With ωB97X-D3(BJ), we obtain for the prereaction complex for gas-phase formation of SiF3N(CH3)2 and HF from SiF4 and HN(CH3)2 by protonolysis (singlet) a r_H–F (bond formed during the reaction) of 2.53 Å and a Mayer bond order (MBO) of the H–F bond created during the reaction of 0.00.
Calculations on the prereaction complex for gas-phase formation of Ta(NH2)2F3 and HF from Ta(NH2)F4 and NH3 by protonolysis (singlet) with ωB97X-D3(BJ) yield a r_H–F (bond formed during the reaction) of 2.50 Å and a Mayer bond order (MBO) of the H–F bond created during the reaction of 0.00.
Calculations on the transition state of the gas-phase protolysis MoF5I + HI → MoF4I2 + HF (singlet path) with ωB97X-D3(BJ) yield a length of the forming H–F bond of 1.30 Å and a Mayer's bond order for the nascent hydrogen-fluorine bond of 0.26.